Within LAK on r2SCAN geometries, a Ga atom (bonded to 5 O; 3.42 Å from the defect) at an O vacancy holding two H (charge 0; as two H on metals; the missing O was bonded to 4 Zn; nearest metals Zn at 1.8 Å, Zn at 2.1 Å, Zn at 2.4 Å, Zn at 2.8 Å and Ga at 3.4 Å) in amorphous In-Ga-Zn-O (In:Ga:Zn = 1:3:6) (remark: such values missed their lab check; a learned potential made the glass) is found to have a ⁷¹Ga quadrupolar coupling constant C_Q of -8.0 MHz.
Within r2SCAN with semicore states, a Ga atom (bonded to 4 O at 1.85 to 1.89 Å) in amorphous oxide of Ga and Zn in the atomic ratio 5:1 (defect-free, quenched sample 6) (remark: such values missed their lab check; a learned potential made the glass; the sign means little, as η is near 1) is found to have a ⁷¹Ga quadrupolar coupling constant C_Q of -16.6 MHz.
A Ga atom (bonded to 4 O; 3.72 Å from the defect) at an O vacancy (charge 0; the missing O was bonded to 2 In and 1 Ga; nearest metals Ga at 1.4 Å, In at 2.1 Å, In at 2.5 Å, Ga at 2.9 Å and Ga at 3.3 Å) in amorphous oxide of In and Ga in the atomic ratio 1:2 was studied in LAK on r2SCAN geometries (remark: such values missed their lab check; a learned potential made the glass), where its ⁷¹Ga quadrupolar coupling constant C_Q equals 9.8 MHz.
Within DFT (r2SCAN), a Ga atom (bonded to 4 O; 3.86 Å from the defect) at an O vacancy holding one H (charge +1; as H on metal; the missing O was bonded to 3 Ga; nearest metals Ga at 1.9 Å, Ga at 2.2 Å, Ga at 2.2 Å, Ga at 3.2 Å and Ga at 3.4 Å) in amorphous-phase Ga₂O₃ (remark: such values missed their lab check; a learned potential made the glass) is found to have a ⁷¹Ga quadrupolar coupling constant C_Q of -31.3 MHz and a quadrupolar asymmetry of 0.12.
A Ga atom (bonded to 6 O at 1.97 to 2.08 Å) in amorphous oxide of In and Ga in the atomic ratio 3:1 (defect-free, quenched sample 7) was studied in r2SCAN with semicore states (remark: such values missed their lab check; a learned potential made the glass), where its ⁷¹Ga quadrupolar coupling constant C_Q equals -15.8 MHz.
Within DFT (r2SCAN), a Ga atom (bonded to 4 O; 3.88 Å from the defect) at interstitial H (charge -1; as a hydroxyl; nearest metals Ga at 2.4 Å, Zn at 2.4 Å, Zn at 2.5 Å, Zn at 2.6 Å and Zn at 2.7 Å) in amorphous oxide of Ga and Zn in the atomic ratio 1:2 (remark: such values missed their lab check; a learned potential made the glass; metals trap two of the electrons, and in HSE06 such forms are almost never as stable as charge +1) is found to have a ⁷¹Ga quadrupolar coupling constant C_Q of -19.5 MHz and a quadrupolar asymmetry of 0.32.
Within LAK on r2SCAN geometries, a Ga atom (bonded to 4 O; 2.62 Å from the defect) at an O vacancy (charge 0; the missing O was bonded to 1 In, 1 Ga and 1 Zn; nearest metals In at 2.3 Å, Zn at 2.3 Å, Ga at 2.6 Å, Ga at 2.6 Å and Zn at 3.2 Å) in amorphous In-Ga-Zn-O (In:Ga:Zn = 1:4:1) (remark: such values missed their lab check; a learned potential made the glass; it may ionize in a larger cell; includes a lasting rearrangement of the glass) is found to have a ⁷¹Ga quadrupolar coupling constant C_Q of 25.6 MHz.
A Ga atom (bonded to 5 O; 3.16 Å from the defect) at an O vacancy (charge 0; the missing O was bonded to 1 In and 2 Ga; nearest metals Ga at 1.6 Å, In at 1.7 Å, Ga at 2.8 Å, Ga at 3.2 Å and Ga at 3.6 Å) in amorphous In-Ga-Zn-O (In:Ga:Zn = 2:3:1) was studied in HSE06 on r2SCAN geometries (remark: such values missed their lab check; a learned potential made the glass; includes a lasting rearrangement of the glass), where its ⁷¹Ga quadrupolar coupling constant C_Q equals 15.4 MHz.
Within LAK on r2SCAN geometries, a Ga atom (bonded to 4 O; 3.83 Å from the defect) at interstitial H (charge -1; as H on metal; nearest metals Ga at 1.5 Å, Ga at 2.5 Å, Ga at 2.8 Å, Ga at 3.0 Å and Ga at 3.1 Å) in amorphous oxide of Ga and Zn in the atomic ratio 2:1 (remark: such values missed their lab check; a learned potential made the glass; usually not the lowest form at this charge) is found to have a ⁷¹Ga quadrupolar coupling constant C_Q of 15.5 MHz.
A Ga atom (bonded to 5 O; 3.59 Å from the defect) at an O vacancy holding one H (charge +1; as H on metal; the missing O was bonded to 3 Ga; nearest metals Ga at 1.9 Å, Ga at 2.2 Å, Ga at 2.5 Å, Ga at 3.4 Å and Ga at 3.4 Å) in amorphous oxide of In and Ga in the atomic ratio 1:5 was studied in DFT (r2SCAN) (remark: such values missed their lab check; a learned potential made the glass; includes a lasting rearrangement of the glass), where its ⁷¹Ga quadrupolar coupling constant C_Q equals -14.3 MHz and its quadrupolar asymmetry equals 0.54.
A Ga atom (bonded to 5 O at 1.83 to 2.26 Å) in amorphous In-Ga-Zn-O (In:Ga:Zn = 1:2:1) (defect-free, quenched sample 6) was studied in r2SCAN with semicore states (remark: such values missed their lab check; a learned potential made the glass), where its ⁷¹Ga quadrupolar coupling constant C_Q equals -19.3 MHz.
A Ga atom (bonded to 4 O; 3.63 Å from the defect) at an O vacancy holding one H (charge +1; as H on metal; the missing O was bonded to 1 Ga and 2 Zn; nearest metals Zn at 2.0 Å, Ga at 2.1 Å, Zn at 2.3 Å, Ga at 2.9 Å and Ga at 3.2 Å) in amorphous Ga-Zn oxide (Ga:Zn = 1:1) was studied in LAK on r2SCAN geometries (remark: such values missed their lab check; a learned potential made the glass), where its ⁷¹Ga quadrupolar coupling constant C_Q equals 11.4 MHz.
A Ga atom (bonded to 4 O; 2.36 Å from the defect) at interstitial H (charge -1; as a hydroxyl; nearest metals Ga at 2.4 Å, In at 2.5 Å, In at 2.8 Å, In at 3.0 Å and In at 3.6 Å) in amorphous In-Ga-Zn-O (In:Ga:Zn = 3:2:1) was studied in DFT (r2SCAN) (remark: such values missed their lab check; a learned potential made the glass; it may ionize in a larger cell; metals trap two of the electrons, and in HSE06 such forms are almost never as stable as charge +1), where its ⁷¹Ga quadrupolar coupling constant C_Q equals -19.5 MHz and its quadrupolar asymmetry equals 0.69.
Within LAK on r2SCAN geometries, a Ga atom (bonded to 5 O at 1.85 to 2.17 Å) in amorphous In-Ga-Zn-O (In:Ga:Zn = 2:1:2) (defect-free, quenched sample 5) (remark: such values missed their lab check; a learned potential made the glass) is found to have a ⁷¹Ga quadrupolar coupling constant C_Q of -17.8 MHz.
A Ga atom (bonded to 4 O; 3.10 Å from the defect) at an O vacancy (charge +2; the missing O was bonded to 2 Ga; nearest metals Ga at 1.6 Å, Ga at 2.7 Å, Zn at 2.8 Å, Ga at 3.1 Å and In at 3.5 Å) in amorphous In-Ga-Zn-O (In:Ga:Zn = 1:3:2) was studied in HSE06 on r2SCAN geometries (remark: such values missed their lab check; a learned potential made the glass; includes a lasting rearrangement of the glass; the sign means little, as η is near 1), where its ⁷¹Ga quadrupolar coupling constant C_Q equals -13.1 MHz.
A Ga atom (bonded to 4 O; to 5 O without the defect; 2.23 Å from the defect) at an O vacancy (charge +2; the missing O was bonded to 1 In and 3 Ga; nearest metals Ga at 2.2 Å, Ga at 2.3 Å, Ga at 2.3 Å, In at 2.7 Å and Ga at 3.0 Å) in amorphous oxide of In and Ga in the atomic ratio 1:1 was studied in DFT (r2SCAN) (remark: such values missed their lab check; a learned potential made the glass), where its ⁷¹Ga quadrupolar coupling constant C_Q equals -15.9 MHz and its quadrupolar asymmetry equals 0.46.